crystal; case; theory; remark; result
thermal ALD of Al3Sc on Al/Sc-terminated Al3Sc(111) from Sc(acac)3, then AlCl3, then H2; doses: 10 Pa for 2 s then 100 Pa for 10 s then 100 Pa for 10 s, with 5 s purges, acac: acetylacetonate; a mean-field microkinetic model on r2SCAN+rVV10//rev-vdW-DF2 (worse than guessing on published processes); "this model missed its lab check; the model has no sink for the precursor's carbon, so any that stays limits growth; saturation is unsure, as dense layers rebuild the surface; etching, with solid Sc2O3 favoured; that may be false, as this functional puts deposition too far uphill"; "net GPC (Al, 400 °C) -1.7 atoms/nm²; net GPC (Sc, 400 °C) -0.56 atoms/nm²"
thermal ALD of IrAl on Al/Ir-terminated IrAl(110) from Ir(Me-amd)(CO)2, then Al(CH3CH(CH2)CH3)3; doses: 10 Pa for 2 s then 100 Pa for 10 s, with 5 s purges, Me-amd: N,N'-dimethylacetamidinate; a mean-field microkinetic model on rev-vdW-DF2 (worse than guessing on published processes); "this model missed its lab check; growth from the precursor alone may be false; the precursor already loosens a ligand as it lands; the model has no sink for the precursor's carbon, so any that stays limits growth; by-products leave only because the model's crowding weakens their binding; unlimited, CVD-like growth from an endless supply of gas, off the film's composition, with solid C favoured"; "net GPC (Al, 200 °C) 0.057 atoms/nm²; net GPC (Ir, 200 °C) 11 atoms/nm²; net GPC (Al, 300 °C) 17 atoms/nm²; net GPC (Ir, 300 °C) 940 atoms/nm²; net GPC (Al, 400 °C) 1100 atoms/nm²; net GPC (Ir, 400 °C) 3100 atoms/nm²"
thermal ALD of NiAl on Al/Ni-terminated NiAl(110) from Ni(acac)2, then AlH3(N(CH3)3); doses: 10 Pa for 2 s then 100 Pa for 10 s, with 5 s purges, acac: acetylacetonate; a mean-field microkinetic model on RPBE//rev-vdW-DF2 (worse than guessing on published processes); "this model missed its lab check; the model has no sink for the precursor's carbon, so any that stays limits growth; saturation is unsure, as dense layers rebuild the surface; the cycles deposit an excess of the co-reactant's metal; the co-reactant alone keeps depositing its own metal"; "net GPC (Al, 400 °C) 1.1e+07 atoms/nm²; net GPC (Ni, 400 °C) 0.00 atoms/nm²"
thermal ALD of RuAl on Al-terminated RuAl(100) from Ru(C6H6)(chd), then Al(CH3CH(CH2)CH3)3; doses: 10 Pa for 2 s then 100 Pa for 10 s, with 5 s purges, chd: 1,3-cyclohexadiene; a mean-field microkinetic model on optB88-vdW//rev-vdW-DF2 (worse than guessing on published processes); "this model missed its lab check; growth from the precursor alone may be false; the model has no sink for the precursor's carbon, so any that stays limits growth; the cycles deposit an excess of the co-reactant's metal, with solid AlH3 (which is unstable to its elements at 300 °C, and so stands for an impure film) favoured; the co-reactant alone keeps depositing its own metal"; "net GPC (Al, 100 °C) 2.1 atoms/nm²; net GPC (Ru, 100 °C) 0.00 atoms/nm²"